Computed values

| Formula | System | Method | Remark | Isotropic ⁶⁹Ga hyperfine coupling a [MHz] | Axial ⁶⁹Ga hyperfine coupling b (A∥ = a + 2b) [MHz] |
|---|---|---|---|---|---|
| wurtzite GaN | iron substituting for gallium next to phosphorus substituting for nitrogen, charge 0, spin 5/2, about C3v symmetry, nucleus: Ga with 3 N at 1.93 to 1.94 Å and 1 P at 2.22 Å, 3.69 Å from the atom with the most spin, mean of 3 alike | r2SCAN on HSE06 geometries | the isotropic part lacks core polarization; in a test radical the isotropic part was over 25% off the all-electron value | 5.04 | 1.52 |
| beta-Ga2O3 | indium substituting for gallium next to sulfur substituting for oxygen, charge +1, spin 1/2, on the O site with 3 Ga at a mean 1.91 Å and the Ga site with 6 O at a mean 2.00 Å, about C1 symmetry, nucleus: Ga with 4 O at 1.81 to 1.89 Å, 2.88 Å from the atom with the most spin | HSE06 | this charge is never the stable one; the isotropic part lacks core polarization | -41.1 | -1.16 |
| ZB GaAs | gallium-on-arsenic antisite next to silicon substituting for arsenic, charge 0, spin 1/2, about C1 symmetry, nucleus: Ga with 1 Ga at 2.39 Å and 3 As at 2.43 to 2.49 Å, 2.39 Å from the atom with the most spin | DD-PBE0 on HSE06 geometries | sensitive to the k-mesh; rough, as it's sensitive to the k-mesh; the isotropic part lacks core polarization | -51.3 | -0.67 |